Computed values

Sb2Se2S (P-3m1), (0001) slab by r²SCAN+rVV10 => ionization potential (IP) 5.42 eV
K4MgP2 (R-3m), (10-11) surface by r2SCAN => ionization potential (IP) 2.33 eV
siderotil (FeSO4·5H2O), (0 1 -1) slab by r²SCAN+rVV10 => ionization potential (IP) 3.43 eV
B5C2N5 (P3m1), (11-20) surface by r2SCAN => ionization potential (IP) 5.63 eV